Simulation summary

Calculations on the gas-phase reaction Al(CH3CH(CH3)O)(CH3)2 + Si(OOH)(OSiH3)3 → Al(OOSi(OSiH3)3)(CH3CH(CH3)O)(CH3) + CH4 (second reactant: a molecular model of a hydroperoxide; surface modeled: silica) with ωB97X-D3(BJ) yield a H-C distance (new bond in the second product) of 1.10 Å and a H-C Mayer bond order (new bond in the second product) of 1.00.
Calculations on dissociative electron attachment to gas-phase SbCl₂(NCO) producing SbCl₂⁻ and NCO with ωB97M-V//ωB97X-D3(BJ) (remark: not checked against measurements; a ground state's spin is unsure) yield a thermochemical threshold energy at 0 K of 1.43 eV.